First-principles data

Within PBEsol, the (010) surface of Sr2PtZn (P21/m) (8.8 Å film) is found to have a work function φ of 2.85 eV.
Within r2SCAN, the (100) surface plane of AgCu2Al2 (P4/mbm) (7.1 Å slab) is found to have a work function φ of 4.51 eV.
Within r2SCAN, the (100) surface of SrMnRhGe2 (I-4m2) (4.1 Å film) is found to have a work function φ of 3.33 eV.
The (100) surface plane of Ca3Pd2 (P4/mbm) (15.4 Å slab) was studied in vdW-DF-C09, where its work function φ equals 2.15 eV.
Within rev-vdW-DF2, the (11-20) surface plane of Rb2NaMnH6 (P-3m1) (8.9 Å slab) is found to have a work function φ of 2.35 eV.
Within N12, the (110) surface plane of HfZr2Ti2N5 (I4mm) (8.9 Å slab) is found to have a work function φ of 1.97 eV.
The (11-20) surface plane of MoSiC2 (R3m) (9.3 Å slab) was studied in LDA, where its work function φ equals 4.84 eV.
Within mBEEF, the (101) surface plane of Sc5ZrAu4 (P4/mmm) (9.8 Å slab) is found to have a work function φ of 3.80 eV.
Within r2SCAN+SOC, the (001) surface plane of TiBi4 (C2/c) (9.0 Å slab) is found to have a work function φ of 4.09 eV.
Within SOGGA, the (010) surface plane of LaY5Bi6 (C2/m) (20.0 Å slab) is found to have a work function φ of 3.84 eV.
Within TM, a slab model of the (110) surface of Ti2NbSb (around 10 Å in thickness, indices relative to the ordered structure's axes, outermost Sb exchanged for Bi) is found to have a work function φ of 4.19 eV.
The (001) surface plane of Nb6Mo5Rh (Immm) (6.8 Å slab) was studied in PBEsol, where its work function φ equals 4.76 eV.